* PbGeO₃ (space group C2/m), neutral O monovacancy (VO) (next to 2 Ge), 30-atom cell: DFT-PBEsol average outward movement of the atoms coordinating the defect site 0.137 Å, largest host-atom relaxation distance 1.191 Å
* Mg4Ta2Se9 (space group P-3c1), neutral Mg vacancy (site 1 of 2), 30-atom cell: DFT-PBEsol average outward movement of the atoms coordinating the defect site -0.003 Å, largest host-atom relaxation distance 0.164 Å
* Cd₂HgZn₂S₅ (space group R3m), neutral Cd monovacancy (VCd) (site 2 of 2), 30-atom cell: DFT-r2SCAN average outward movement of the atoms coordinating the defect site -0.150 Å, largest host-atom relaxation distance 0.204 Å
* rock-salt PbSe (space group Fm3̄m), neutral Se monovacancy (VSe), 32-atom cell: rev-vdW-DF2 average outward movement of the atoms coordinating the defect site -0.085 Å, largest host-atom relaxation distance 0.085 Å
* Nb₂WVO₈ (space group Cmm2), neutral Nb monovacancy (v_Nb) (site 2 of 2), 24-atom cell: DFT-PBEsol (remark: not the ground state) average outward movement of the atoms coordinating the defect site 0.148 Å, largest host-atom relaxation distance 0.355 Å
* cinnabar-type HgO, neutral Hg monovacancy (VHg), 24-atom cell: r2SCAN+D3(BJ) average outward movement of the atoms coordinating the defect site 0.539 Å, largest host-atom relaxation distance 0.798 Å
* Hf₃Ge₂ (space group P4/mbm), neutral Ge monovacancy (VGe), 30-atom cell: DFT-r2SCAN average outward movement of the atoms coordinating the defect site -0.018 Å, largest host-atom relaxation distance 0.070 Å
* GeSi₂N₄ (space group Cc), neutral Si monovacancy (VSi) (site 1 of 2), 28-atom cell: DFT-PBEsol average outward movement of the atoms coordinating the defect site 0.167 Å, largest host-atom relaxation distance 0.262 Å
* rhombohedral B₄C, neutral C monovacancy (VC) (2-fold site), 60-atom cell: DFT-r2SCAN average outward movement of the atoms coordinating the defect site 0.276 Å, largest host-atom relaxation distance 0.276 Å
* Mg₃B₂O₆ (space group Pnnm), neutral B monovacancy (VB), 44-atom cell: DFT-PBEsol average outward movement of the atoms coordinating the defect site -0.032 Å, largest host-atom relaxation distance 0.143 Å
* GaAlO₃ (space group R32), neutral Ga monovacancy (VGa), 40-atom cell: DFT-PBE average outward movement of the atoms coordinating the defect site 0.150 Å, largest host-atom relaxation distance 0.367 Å
* Al₄N₂SbP (space group Pm), neutral P-on-Sb antisite (PSb), 32-atom cell: DFT-PBE average outward movement of the atoms coordinating the defect site -0.220 Å, largest host-atom relaxation distance 0.273 Å
* Li3Sb (space group Fm-3m), neutral Sb vacancy, 32-atom cell: DFT-PBEsol average outward movement of the atoms coordinating the defect site -0.074 Å, largest host-atom relaxation distance 0.173 Å
* ordered Ge₀.₅Si₂.₅N₄ (space group Pm), neutral Si monovacancy (VSi) (site 2 of 5), 28-atom cell: DFT-PBE average outward movement of the atoms coordinating the defect site 0.085 Å, largest host-atom relaxation distance 0.158 Å
* KBBF (KBe₂BO₃F₂), neutral B monovacancy (VB), 36-atom cell: DFT-PBE average outward movement of the atoms coordinating the defect site 0.103 Å, largest host-atom relaxation distance 0.103 Å
* RuAl (space group R3̄m), neutral Ru monovacancy (VRu), under +1% of biaxial strain in the (111) plane, 32-atom cell: DFT-PBEsol average outward movement of the atoms coordinating the defect site 0.010 Å, largest host-atom relaxation distance 0.016 Å
* InAlAsSb (space group P222₁), neutral Al monovacancy (VAl), 32-atom cell: DFT-PBE average outward movement of the atoms coordinating the defect site -0.283 Å, largest host-atom relaxation distance 0.499 Å
* ordered Ga₀.₈Al₀.₂As (space group R3m), neutral Ga-on-As antisite (GaAs) (site 1 of 5), 30-atom cell: DFT-PBE average outward movement of the atoms coordinating the defect site -0.001 Å, largest host-atom relaxation distance 0.052 Å
* Mg₂TiGeO₆ (space group R3), neutral Ge-on-Mg antisite (GeMg) (site 1 of 2), 40-atom cell: DFT-PBE average outward movement of the atoms coordinating the defect site 0.104 Å, largest host-atom relaxation distance 0.153 Å
* GaAlNAs (space group P3m1), neutral As monovacancy (VAs), 36-atom cell: DFT-PBE average outward movement of the atoms coordinating the defect site -0.177 Å, largest host-atom relaxation distance 0.430 Å
* WTaS2Se2 (space group P3m1), neutral W-on-Ta antisite, 24-atom cell: PBE+D3(BJ) average outward movement of the atoms coordinating the defect site -0.029 Å, largest host-atom relaxation distance 0.048 Å
* Mo₆IrCu (space group P4/mmm), neutral Ir-on-Mo antisite (IrMo) (next to 4 Cu and 8 Mo), 32-atom cell: DFT-PBE average outward movement of the atoms coordinating the defect site -0.025 Å, largest host-atom relaxation distance 0.092 Å
* KCu4S3 (space group P4/mmm), neutral K vacancy, 32-atom cell: DFT-PBEsol average outward movement of the atoms coordinating the defect site -0.003 Å, largest host-atom relaxation distance 0.044 Å
* willemite-II Si₃N₄ (space group I4̄3d), neutral Si monovacancy (VSi), 28-atom cell: DFT-PBE average outward movement of the atoms coordinating the defect site 0.137 Å, largest host-atom relaxation distance 0.165 Å